Calculated properties

HfTaPb<sub>5</sub>Te in No. 129
functional: PBEsol, from the Fermi surface
directionally averaged Drude plasma energy: 4.76 eV

Ni<sub>2</sub>Al<sub>2</sub>Ge in No. 164
functional: r2SCAN, from the Fermi surface
directionally averaged Drude plasma energy: 5.42 eV

NaAl<sub>2</sub>Ge in No. 63
functional: r2SCAN, from the Fermi surface
directionally averaged Drude plasma energy: 3.85 eV

LaPdH<sub>4</sub> in No. 63
functional: PBEsol, from the Fermi surface
directionally averaged Drude plasma energy: 3.64 eV